Q: What does HSE06 on r2SCAN geometries give for a Zn atom (bonded to 4 O; 3.97 Å from the defect) at an O vacancy (charge +2; the missing O was bonded to 2 In and 1 Ga; nearest metals Ga at 2.1 Å, In at 2.3 Å, In at 3.2 Å, In at 3.2 Å and Zn at 4.0 Å) in amorphous InGaZnO4 of low density (4.75 g/cm³) (remark: such values missed their lab check; a learned potential made the glass; includes a lasting rearrangement of the glass; the sign means little, as η is near 1)?
A: The C_Q (e²qQ/h) of ⁶⁷Zn is -24.0 MHz.

Q: What does LAK on r2SCAN geometries give for a Ga atom (bonded to 4 O; 2.91 Å from the defect) at an O vacancy holding two H (charge +2; as one H on metal and a hydroxyl; the missing O was bonded to 2 In and 1 Ga; nearest metals Ga at 1.9 Å, In at 2.3 Å, In at 2.4 Å, In at 3.4 Å and Ga at 3.5 Å) in amorphous In-Ga-O with In:Ga = 1:2 (remark: such values missed their lab check; a learned potential made the glass; includes a lasting rearrangement of the glass)?
A: The ⁷¹Ga quadrupolar coupling constant C_Q is 7.9 MHz.

Q: What does LAK on r2SCAN geometries give for an O atom (neighbours Zn at 1.95 Å (which has 5 O), In at 2.04 Å (5 O), In at 2.10 Å (4 O); 2.86 Å from the defect) at an O vacancy holding one H (charge 0; as H on metal; the missing O was bonded to 2 In and 1 Zn; nearest metals Zn at 1.8 Å, In at 2.2 Å, In at 2.3 Å, Zn at 2.9 Å and Ga at 3.5 Å) in a-In–Ga–Zn–O with cation ratio In:Ga:Zn = 2:1:2 (remark: a learned potential made the glass; it may ionize in a larger cell; this form is never the stable one in HSE06)?
A: The site-projected s spin magnetisation (PAW sphere) is 0.008 electrons and the on-site p spin magnetisation within the PAW radius is 0.080 electrons.

Q: What does ωB97M-V//r2SCAN+rVV10 with a CCSD(T) cluster correction give for the reaction O-SiHCl2* + NH3 → O-SiHCl(NH2)* + HCl (co-reactant's ligand exchange; following O-H* + SiHCl3 → O-SiHCl2* + HCl; the grafted Si is bonded to one O of the surface) on hydroxylated α-cristobalite SiO2(101) with 4.9 single silanols per nm² (1.63 nm² supercell) (remark: r2SCAN+rVV10 missed its lab check on barriers)?
A: The E_act, greatest rise from an energy minimum to a first-order saddle point is 0.64 eV and the ΔETS with reactants at infinite separation as reference is 0.02 eV.

Task: estimate the r2SCAN+rVV10 result for a bilayer of GaSe-type Ga2SeTe (Se-Ga-Ga-Te from the bottom) with its upper layer shifted 5/6 of the cell's long diagonal from AbbA AbbA stacking (sites lettered from the bottom, anions in capitals, AbbA BccB is at 1/3) (remark: not checked against measurements).
Answer: ΔE_stack w.r.t. AbbA BccB 49.26 meV per unit cell, vdW gap d_vdW (atomic plane to atomic plane) 3.827 Å and potential step (top vacuum minus bottom vacuum) 706.9 mV

Q: What does binary-encounter-Bethe (BEB) theory on G0W0 levels//ωB97X-D3(BJ) give for gaseous TiH (name: titanium monohydride) (remark: not checked against measurements)?
A: The rate coefficient for ionization by electron impact (Maxwell–Boltzmann distribution, k_BT_e = 2 eV) is 1.2e-15 m³/s, the rate coefficient for ionization by electron impact (Maxwell–Boltzmann distribution, k_BT_e = 3 eV) is 5.4e-15 m³/s, the rate coefficient for ionization by electron impact (Maxwell–Boltzmann distribution, k_BT_e = 5 eV) is 2.1e-14 m³/s and the rate coefficient for ionization by electron impact (Maxwell–Boltzmann distribution, k_BT_e = 10 eV) is 6.8e-14 m³/s.

Q: What does optB86b-vdW give for a 5-layer stack of WS2 in AbA BcB AbA CaC AcA stacking (sites lettered from the bottom, anions in capitals) (remark: not checked against measurements; this method probably binds layers somewhat too strongly)?
A: The binding energy per pair of adjacent layers is 25.18 meV/Å^2.

Q: What does optB88-vdW//rev-vdW-DF2 give for SiH2I2* dissociation to SiH2I* + I* on the Ru/Si termination of CsCl-type RuSi(110), Si-precovered at 14.4 nm⁻² (supercell area of 0.97 nm²) (remark: the same calculation in rev-vdW-DF2 missed its lab check on clean surfaces' barriers; the surface itself rearranges)?
A: The reverse activation energy relative to the separately adsorbed products is 1.51 eV.

Q: What does harmonic transition-state theory on optB88-vdW//rev-vdW-DF2 give for the reaction TiCpCl3* → Ti(cyclo[CCHCHCHCH])Cl3* + H* on Si-terminated C54-TiSi2(111) precovered with 13.9 H per nm² (supercell area of 1.36 nm²) (remark: the same calculation in rev-vdW-DF2 missed its lab check on clean surfaces' barriers; the surface itself rearranges; the layer rearranges into a higher form than its reference, and a lower one may exist; may include a further rebuilding of the surface; no saddle was found on the path; may be too fast, as any rise to the separated fragments isn't counted)?
A: The base-10 logarithm of the forward reaction rate constant in s⁻¹ at 200 °C is -2.2, the base-10 logarithm of the forward reaction rate constant in s⁻¹ at 300 °C is 0.4, the base-10 logarithm of the forward reaction rate constant in s⁻¹ at 400 °C is 2.2 and the log10(reaction probability per collision from the gas) at 300 °C, site blocking by the layer ignored is -10.9.

Q: What does binary-encounter-Bethe (BEB) theory on G0W0 levels//ωB97X-D3(BJ) give for gaseous Mo(EtCp)2H (name: bis(ethylcyclopentadienyl)hydridomolybdenum) (remark: not checked against measurements)?
A: The rate coefficient for ionization by electron impact (Maxwell–Boltzmann distribution, k_BT_e = 2 eV) is 3.3e-15 m³/s, the rate coefficient for ionization by electron impact (Maxwell–Boltzmann distribution, k_BT_e = 3 eV) is 1.7e-14 m³/s, the rate coefficient for ionization by electron impact (Maxwell–Boltzmann distribution, k_BT_e = 5 eV) is 8.2e-14 m³/s and the rate coefficient for ionization by electron impact (Maxwell–Boltzmann distribution, k_BT_e = 10 eV) is 3.5e-13 m³/s.

Q: What does ωB97X-D3(BJ) give for an intermediate of the gas-phase ligand exchange Pt(CH2CHCH2)2 + SiH3N(CH3)2 → Pt(CH2CHCH2)(N(CH3)2) + SiH3CH2CHCH2 (spin multiplicity 1, containing both the breaking and the forming bonds)?
A: The entropy with respect to the infinitely separated reactants (298 K, 1 bar) is -200.3 J/(mol K) and the Σq_Hirshfeld (atoms of reactant 1) is 0.28 e.

Q: What does rev-vdW-DF2 give for the band of the antisymmetric Mo-O stretch of O bonded to In and Mo (one mode per cell) at the reacting site after the step MoO2Cl2 → MoO2Cl* + Cl* on bare InAs(110) (1.6 nm² cell) (remark: the product may have lower forms)?
A: The harmonic frequency is 843 cm⁻¹.

Task: estimate the r2SCAN+rVV10//rev-vdW-DF2 result for the reaction Ti(CH3CH(CH3)O)* + H* → Ti* + CH3CH(CH3)OH* on Si/Ti-terminated Ti5Si3(0001) (remark: this method puts whole depositions too far uphill; run without spin, with rev-vdW-DF2's change with spin added; the program warned about an electronic state).
Answer: reaction energy at infinite separation of the adsorbed species 2.64 eV

Task: estimate the RPBE//rev-vdW-DF2 result for NiN* + * → Ni* + N* on Al-terminated Ni2Al3(10-11), with * a surface site (remark: this method puts whole depositions too far uphill).
Answer: reaction energy at infinite separation of the adsorbed species -1.67 eV

Task: estimate the PBEsol ΔSCF on r2SCAN+rVV10 geometries result for a Cl atom (in Cl3Ti; bonded to Ti, and to Pd of the surface; one of 3 alike) of the adsorbed product of the step TiCl4 → TiCl3* + Cl* on bare Pd(111) (coverage 0.95 per nm²) (remark: its lab check passed, but had no case like this; the product may have lower forms).
Answer: EB(Cl 2p3/2) (EF = 0, calibrated to one experimental line) 198.17 eV

Task: estimate the rev-vdW-DF2 result for the CHCCHO adsorbate on Rh(100).
Answer: ΔZPE_ads 0.05 eV, net charge of the adsorbed species by Bader analysis -0.74 e, ΔΦ (after minus before adsorption) at one adsorbate per 1.16 nm² -0.29 eV and wavenumber of the stiffest harmonic adsorbate mode 2988 cm⁻¹

Task: estimate the r2SCAN on HSE06 geometries result for the Mg–Zn complex (Mg_Ga–Zn_Ga) in monoclinic Ga2O3 (charge 0, spin 1, on the Ga site with 4 O at a mean 1.84 Å and the Ga site with 6 O at a mean 2.00 Å, about C1 symmetry, nucleus: O with 3 Ga at 1.87 to 2.00 Å, 3.97 Å from the atom with the most spin) (remark: the ground state is unsure).
Answer: ¹⁷O CQ 1.41 MHz and net unpaired spin inside the atomic Voronoi polyhedron 0.228 electrons

Task: estimate the RPBE + a Boltzmann size-effect model result for Co2MoB4 (Immm, No. 71) (no grain boundaries, completely diffuse surface scattering, orientation average) (remark: not checked against measurements; its bulk resistivity comes from a calculation that missed its lab check).
Answer: thin-film resistivity at 295 K and 5 nm thickness 28.2 μΩ·cm, thin-film resistivity at 295 K and 10 nm thickness 20.7 μΩ·cm, thin-film resistivity at 295 K and 20 nm thickness 16.7 μΩ·cm and thin-film resistivity at 295 K and 50 nm thickness 14.1 μΩ·cm

Task: estimate the DD-PBE0 on HSE06 geometries result for a vacancy of P next to interstitial H in zinc-blende GaP (F-43m) (charge +1, spin 1/2, about Cs symmetry, nucleus: P with 4 Ga at 2.34 to 2.36 Å, 2.34 Å from the atom with the most spin) (remark: this charge is never the stable one).
Answer: net unpaired spin inside the atomic Voronoi polyhedron 0.065 electrons

Q: What does a mean-field microkinetic model on optB88-vdW//rev-vdW-DF2 (worse than guessing on published processes) give for thermal ALD of TiN on N/Ti-terminated TiN(100) from Ti(N(CH3)2)3Cp, then NH3 (doses: 10 Pa for 2 s then 100 Pa for 10 s, with 5 s purges) (remark: this model missed its lab check; the model lacks some of a nitride's states, so a lack of growth may be false; growth from the precursor alone may be false; the model has no sink for the precursor's carbon, so any that stays limits growth; self-limited growth, with solid C favoured)?
A: The net N atom uptake per ALD cycle at 300 °C is 0.19 atoms/nm² and the net Ti atom uptake per ALD cycle at 300 °C is 0.19 atoms/nm².

Q: What does HSE06 give for Sc replacing Ba in rhombohedral TiBaO3 (R3m, No. 160) (remark: less sure for a partly filled d or f shell; the host's gap is unsure; this method missed its lab check)?
A: The (0/+1) defect level above the top of the valence band is 3.56 eV and the (0/+1) defect level below the bottom of the conduction band is 0.60 eV.

Task: estimate the B2GP-PLYP-D3(BJ)//ωB97X-D3(BJ) result for the gas-phase dissociative ionization e⁻ + Hf(OMe)4(thf) → Hf(OMe)4⁺ + THF + 2 e⁻ (thf: tetrahydrofuran) (remark: not checked against measurements).
Answer: thermochemical threshold Eth(0 K) 9.78 eV

Q: What does LDA on r2SCAN+rVV10 geometries give for an antipolar Pbca Hf0.5Zr0.5O2 (010) slab in vacuum (6 cation layers) (indexed with a = 10.0 Å, b = 5.2 Å, c = 5.1 Å, Hf and Zr on alternating planes, each surface with 2 × (2 F in place of one O) per 51 Å²) (remark: not checked against measurements; the bare film is only metastable)?
A: The substitution energy per O replaced with 2 F, relative to the clean slab, with HF as reactant and H2O as by-product (negative if exothermic) is -3.015 eV.

Task: estimate the HSE06 result for Pd replacing B in cubic BAs (F-43m, No. 216) (remark: less sure for a partly filled d or f shell).
Answer: (0/+1) defect level above the top of the valence band 0.54 eV, (0/+1) defect level below the bottom of the conduction band 1.29 eV, (−1/0) defect level above the top of the valence band 1.15 eV and (−1/0) defect level below the bottom of the conduction band 0.67 eV